Simulation summary

DFT-r2SCAN predicts that the (0001) Sc2ZrTlP2S2 surface (R-3m, #166) has a ΔE_ads of undissociated H2 at the r²SCAN level of -0.06 eV.

DFT-r2SCAN predicts that the (001) surface of ThRu2Si2 (I4/mmm) has a ΔE_ads of undissociated H2 at the r²SCAN level of -0.11 eV.

DFT-r2SCAN predicts that the (101) surface plane of tristrontium silicate (Sr3SiO5) (P4/ncc, #130) has a ΔE_ads of undissociated H2 at the r²SCAN level of -0.16 eV.

DFT-r2SCAN gives the (010) TiNiH3 surface (Cmcm, #63) a ΔE_ads of undissociated H2 at the r²SCAN level of -0.24 eV.

DFT-r2SCAN predicts that the (10-1) TlCu6Pd25S14 surface (Pm, #6) has a ΔE_ads of undissociated H2 at the r²SCAN level of -0.72 eV.

DFT-r2SCAN gives the (021) FeRuGa6 surface (Cmmm, #65) a ΔE_ads of undissociated H2 at the r²SCAN level of -0.81 eV.

DFT-r2SCAN predicts that the (10-10) MgZn2O3 surface (P31m, #157) has a ΔE_ads of undissociated H2 at the r²SCAN level of -0.20 eV.

DFT-r2SCAN predicts that the (001) surface of Rh4Pd4Zn6Te (P4mm) has a ΔE_ads of undissociated H2 at the r²SCAN level of -0.55 eV.

DFT-r2SCAN gives the (100) surface of La2NdAlBr3 (P4/mmm) a ΔE_ads of undissociated H2 at the r²SCAN level of -0.22 eV.

DFT-r2SCAN gives the (110) surface of NaTiSe4 (P21/c) a ΔE_ads of undissociated H2 at the r²SCAN level of -0.09 eV.